Simulation summary

r2SCAN+rVV10 gives a free-standing (111) film of 5 cation layers cut from cubic (Fm-3m) HfO2 (with 1 HF taken up on each face per 44 Å² cell) (remark: not checked against measurements; the film left that phase as it relaxed, and what it became depends on the search) a percent change in the distance between cation planes 1 and 2 with respect to the bulk (counting inward from each surface and averaging the two) of 1.4 % and a percent change in the distance between cation planes 2 and 3 with respect to the bulk (counting inward from each surface and averaging the two) of 1.7 %.